First-principles data

MnNi₂Re₅Si₈Y₄ in I4̄2m, No. 121 | vdW-DF2 | total magnetic moment per atom: 0.11 μB per atom
Mo₂S₅Se₃V₂ in Pm, No. 6, neutral vanadium vacancy defect (next to 1 S and 5 Se), 24-atom cell, from the pure elements | vdW-DF2 (remark: doubtful: it includes the strain energy of another functional's geometry) | defect formation energy: 3.50 eV
Co₉Nb₂W in P4/mmm, No. 123, Mo atom occupying a Nb lattice site, 1 in 8 | MACE-MPA-0 (machine-learned potential) | ΔE_sub: 0.64 eV
Mn3Rh2Pt in P-3m1 | PBEsol | volume: 13.8 Å^3/atom
Ta₂W₃ in R3̄m, No. 166, (0001) slab, 13.9 Å film | EAM (force field) | surface energy per unit area: 3.06 J/m²
Co5Pt2Pd in Pmm2, Ag substituting for Pt (next to 6 Co, 4 Pd and 2 Pt), 1 in 8 | r2SCAN | near-Fermi-level density of states (DOS, window half-width ≈ 0.4 eV): 0.813 states/eV per atom | spin polarization around the Fermi energy: -64.09 % | net μ_spin per cell: 43.05 μB | highest spin moment of any atom: 2.123 μB
Al₂Au₄CuMg in R3̄m, No. 166, (101̄0) slab, 6.4 Å film | PBEsol | calculated Eg: 0.00 eV
Al₄BaZn₃ in P4/mmm, No. 123, Ge atom occupying an Al lattice site, 1 in 16 | PBEsol | near-Fermi-level density of states (DOS, window half-width ≈ 0.4 eV): 0.339 states/eV per atom
AcBr₂I in Cmcm, No. 63 | PBEsol | conduction-band effective mass: 0.56 m0
BaFeO₅Sr₂ in Immm, No. 71, (010) slab, 8.8 Å film | PBEsol | calculated Eg: 0.00 eV
Se₇TaTeW₃ in P3m1, No. 156, neutral W vacancy defect (site 3 of 3), 48-atom cell | OFR2 | near-Fermi-level density of states (DOS, window half-width ≈ 0.4 eV): 0.446 states/eV per atom
Zn4HfSnO8 in P2/m, neutral O vacancy (next to 1 Sn and 2 Zn), 28-atom cell | PBEsol | calculated maximum gap around the Fermi energy: 1.797 eV | calculated HOMO-LUMO energy gap ΔEHL: 1.797 eV
Bi₂Hf₃P₂Zr in P3m1, No. 156 | r2SCAN | lattice parameter along the a axis: 3.844 angstrom | unit-cell edge length c: 13.40 angstrom
In2Al3PAs4 in R3m, neutral As vacancy (next to 4 In), 40-atom cell | r²SCAN+D3(BJ) (remark: doubtful: the moment doesn't fit the electron count, so bands are partly filled on this k-mesh) | net μ_spin per cell: 0.688 μB | highest spin moment of any atom: 0.058 μB
Al₃GaS₆ in Cm, No. 8 | vdW-DF2 | volume: 25.7 Å^3/atom
AsMgPd₂ in Pnma, No. 62, (001) slab, 8.4 Å film | r2SCAN | calculated Eg: 0.00 eV
WC-type zirconium monotelluride, I atom occupying a Te lattice site, 1 in 18 | rMS-RPBEl (remark: doubtful: it includes the strain energy of another functional's geometry) | ΔE_sub: 1.73 eV
Ge₃HfN₈Si₂ in C2/m, No. 12, C atom occupying a N lattice site (next to 1 Ge, 1 Hf and 2 Si), 1 in 16 | PBEsol | ΔE_sub: 3.36 eV
Ag₂Br₆NaSb in R3, No. 146, neutral Ag vacancy defect (site 1 of 2), 30-atom cell | HSE06 | calculated maximum gap around the Fermi energy: 2.964 eV | calculated HOMO-LUMO energy gap ΔEHL: 0.000 eV
AlRu₄Ta₃ in P4/mmm, No. 123, Zn atom occupying an Al lattice site, 1 in 4 | PBEsol | near-Fermi-level density of states (DOS, window half-width ≈ 0.4 eV): 0.651 states/eV per atom
Zr3Ir2NiZnAl2 in Amm2, (010) surface, 6.1 Å film | HSE06 (remark: doubtful: it includes the strain energy of another functional's geometry) | surface energy per unit area: 2.33 J/m²
La6BiSb3Te2 in P-1, K substituting for La (next to 1 Bi, 3 Sb and 2 Te), 1 in 18 | WC | near-Fermi-level density of states (DOS, window half-width ≈ 0.4 eV): 0.339 states/eV per atom
Ag₂CaO₄ in I4₁/a, No. 88 | LDA | calculated maximum gap around the Fermi energy: 1.080 eV | calculated HOMO-LUMO energy gap ΔEHL: 1.080 eV
O₃SrTc in Imma, No. 74, neutral O vacancy defect (5-fold site), 30-atom cell | HSE06 | near-Fermi-level density of states (DOS, window half-width ≈ 0.4 eV): 0.339 states/eV per atom
SbTaTi in I4/mmm, No. 139, neutral Ti vacancy defect, 30-atom cell, from the pure elements | TM (remark: doubtful: it includes the strain energy of another functional's geometry) | defect formation energy: 1.60 eV
CdO in Fm-3m, (001) surface, 21.2 Å film | LDA (remark: doubtful) | work function φ: 5.19 eV
Se₂Te in C2, No. 5, neutral Se vacancy defect, 24-atom cell | GW (G0W0@r²SCAN) | calculated maximum gap around the Fermi energy: 0.868 eV | calculated HOMO-LUMO energy gap ΔEHL: 0.868 eV
LaPTe, slab cut parallel to the (010) plane, about 8 Å thick (on the ordered crystal's own axes) | HSE06 | valence band maximum below the vacuum level: 4.54 eV
AgAu₁₅In₄ in P4/mmm, No. 123, neutral Au antisite on the In site (site 1 of 2), 40-atom cell | r²SCAN+SOC | near-Fermi-level density of states (DOS, window half-width ≈ 0.4 eV): 0.310 states/eV per atom
tetragonal ADA (AsH₆NO₄), S atom occupying a N lattice site, 1 in 4 | AM05 | net μ_spin per cell: 1 μB
V2AlF9 in P-3m1 | r2SCAN | lattice parameter along the a axis: 5.340 angstrom | unit-cell edge length c: 6.545 angstrom
BaSi2 in P6/mmm, Cs substituting for Ba, 6.25% Cs | HSE12 | near-Fermi-level density of states (DOS, window half-width ≈ 0.4 eV): 0.364 states/eV per atom